crystal, space group, case, theory, intragrain lattice thermal conductivity along a for a grain size of 100 nm [W m⁻¹ K⁻¹], lattice contribution to the thermal conductivity along b within one grain of size 100 nm [W m⁻¹ K⁻¹], phonon thermal conductivity in the c direction inside one 100 nm grain [W m⁻¹ K⁻¹]
Mn2SiO4 olivine, -, 600 K, r²SCAN+U, 1.3, 2.3, 2.4
Mg2HfZrN4, P2/m, at 300 K, DFT (r2SCAN), 5.0, 10, 8.0
CaGe(PO4)2, C2/c, 300 K, DFT (r2SCAN), 2.1, 4.7, 2.9
GdBiO3, R-3, at 300 K, DFT (r2SCAN), 2.6, 2.6, 2.1
BiInS3, Pnma, 300 K, r²SCAN+rVV10, 0.88, 2.0, 0.65
Ba3SeS2, Immm, 300 K, r²SCAN+rVV10, 3.2, 3.1, 2.7
9R-BaMnO3, R-3m, 300 K, r²SCAN+U, 3.9, 3.9, 5.2
SeS, P1, 300 K, r²SCAN+rVV10, 0.52, 0.45, 1.9
Ca6N2Se3, R-3c, at 600 K, DFT (r2SCAN), 1.1, 1.1, 1.8
Na2LiIrO4, P2/m, 600 K, DFT (r2SCAN), 1.8, 5.5, 1.9
MoTe2O7, P21/c, at 600 K, DFT (r2SCAN), 1.1, 0.91, 1.1
CuZnRhO4, Imma, 600 K, DFT (r2SCAN), 5.2, 7.2, 5.4
PtSiS, Pca21, 300 K, DFT (r2SCAN), 14, 9.5, 15
Eu5Ru2O12, C2/m, at 300 K, DFT (r2SCAN), 4.5, 6.9, 4.0
AlCrSe3, Pnma, at 600 K, DFT (r2SCAN), 1.5, 7.9, 1.6
BaO3, Aea2, 300 K, DFT (r2SCAN), 1.5, 1.9, 1.3